- RhAl (space group Pm-3m), dissolved Ge, rich limits set by the pure elements or spontaneous vacancies, ignoring other compounds: optB86b-vdW on r2SCAN geometries (remark: the same calculation in r2SCAN missed its lab check; this route is in doubt) activation energy for Rh-vacancy-mediated diffusion at equilibrium under Rh-rich conditions, referenced to the most stable site 8.53 eV, equilibrium activation energy for diffusion by the Al vacancy mechanism, relative to its most stable site (Rh-rich limit) 1.71 eV, equilibrium activation energy for diffusion by the Rh vacancy mechanism, relative to its most stable site (Al-rich limit) 3.34 eV, activation energy for Al-vacancy-mediated diffusion at equilibrium under Al-rich conditions, referenced to the most stable site 3.44 eV